PtNi3Ge2 in P4mm; PBEsol; stiffness matrix element C33: 338.0 GPa; stiffness matrix element C44: 2.25 GPa; Poisson's ratio (Hill): 0.447
PdNi2Au3Sn6 in P-3m1; PBEsol; stiffness matrix element C33: 171.7 GPa; stiffness matrix element C44: 54.34 GPa; Poisson's ratio (Hill): 0.358; longitudinal sound velocity v_l (polycrystalline): 3.836 km s⁻¹; transverse wave speed c_T in a polycrystalline solid: 1.803 km s⁻¹; Debye temperature derived from elastic moduli: 223.4 K
tetragonal MoPt₄ in I4/mmm; PBEsol; stiffness matrix element C33: 415.0 GPa; stiffness matrix element C44: 110.5 GPa; Poisson's ratio (Hill): 0.333
Y4InS3 in I4/mmm; r2SCAN; stiffness matrix element C33: 193.2 GPa; stiffness matrix element C44: 33.93 GPa; Poisson's ratio (Hill): 0.243; longitudinal sound velocity v_l (polycrystalline): 5.356 km s⁻¹; transverse wave speed c_T in a polycrystalline solid: 3.121 km s⁻¹; Debye temperature derived from elastic moduli: 360.0 K